DFT results

Q: What does HSE06 ΔSCF give for a Hf atom (bonded to 5 O at 1.96 to 2.31 Å and 1 Hf at 3.63 Å; 2.1 Å from the defect's centre; 0.9 Å into the amorphous HfO2 from the interface) at an O vacancy (charge 0; 2.7 Å into the amorphous HfO2 from the interface) in a stack of amorphous HfO2 on amorphous SiO2 (remark: atoms' shifts narrowly missed their lab check; one small model of the interface; the frozen core made Hf's shifts 21% too large in test molecules)?
A: The Hf 4f chemical shift from the average binding energy in the bulk-like region of the amorphous HfO₂ in the absence of the defect is -0.86 eV.

Task: estimate the HSE06 ΔSCF on r2SCAN geometries result for the point defect Te(O) in monoclinic HfO₂ [P2₁/c] (charge 0, on the O site with 3 Hf at 2.04 to 2.14 Å, atom: Hf with 6 O at 2.02 to 2.38 Å and 1 Te at 2.58 Å, 2.6 Å from the defect) (remark: such values missed their lab check, which had only other elements; the frozen core may make Hf's shifts 10 to 20% too large).
Answer: Hf 4f core-level shift relative to the perfect crystal -0.50 eV

Task: estimate the r2SCAN ΔSCF result for a Hf atom (bonded to 6 O at 1.96 to 2.23 Å; 3.0 Å into the monoclinic HfO2(010) from the electrode's outer plane) in a stack of m-phase HfO₂(010) film between TiN(001) contacts with 7.5 added oxygen atoms per square nanometer (remark: atoms' shifts narrowly missed their lab check; one small model of the interface; the shift's zero is unsure by a few tenths of an eV; the frozen core made Hf's shifts 21% too large in test molecules).
Answer: EB − ⟨EB⟩ for Hf 4f (average taken in monoclinic HfO₂(010), 3–5.5 Å from the metal) -0.20 eV

Task: estimate the PBEsol ΔSCF on r2SCAN geometries result for the point defect Ga(Hf) in HfZrO₄ [Pc] (polar orthorhombic phase, Hf and Zr in alternate (001) planes, charge -1, atom: Hf with 7 O at 2.03 to 2.28 Å, 3.7 Å from the defect) (remark: such values missed their lab check, which had only other elements; the frozen core may make Hf's shifts 10 to 20% too large).
Answer: Hf 4f core-level shift relative to the perfect crystal -0.33 eV

Task: estimate the PBEsol ΔSCF on HSE06 geometries result for a Hf atom (bonded to 6 O at 2.11 to 2.34 Å; 2.0 Å from the defect's centre; 4.0 Å into the orthorhombic Hf0.5Zr0.5O2 from the interface) at an O vacancy (charge 0; 3.0 Å into the orthorhombic Hf0.5Zr0.5O2 from the interface) in a stack of interface model of orthorhombic Hf₀.₅Zr₀.₅O₂(100) on a-SiO₂ (remark: atoms' shifts narrowly missed their lab check; one small model of the interface; the alloy is an ordered stand-in; the frozen core made Hf's shifts 21% too large in test molecules).
Answer: defect-induced shift in the Hf 4f binding energy of the same atom -0.36 eV, initial-state contribution to the Hf 4f core-level shift relative to the same atom without the defect 0.10 eV and Hf 4f chemical shift due to final-state effects, relative to the same atom in the defect-free system -0.46 eV

Task: estimate the PBEsol ΔSCF on HSE06 geometries result for a Hf atom (bonded to 6 O at 1.94 to 2.20 Å; 2.8 Å from the defect's centre; 3.1 Å into the amorphous HfO2 from the SiO2/HfO2 interface nearest the channel's lower face) at interstitial H (charge +1; 1.0 Å into the amorphous HfO2 from the SiO2/HfO2 interface nearest the channel's lower face) in a stack of HfO₂/SiO₂ gate stack on Si(110) (remark: atoms' shifts narrowly missed their lab check; one small model of the interface; a final state kept from drawing electrons into an empty level; the frozen core made Hf's shifts 21% too large in test molecules).
Answer: Hf 4f chemical shift from the average binding energy in the bulk-like region of the amorphous HfO₂ in the absence of the defect 0.53 eV, Hf 4f initial-state shift with respect to the average binding energy in the interior of the amorphous HfO₂ without the defect 0.50 eV and total minus initial-state Hf 4f BE shift, both measured from the mean line inside the amorphous HfO₂ with the defect absent 0.03 eV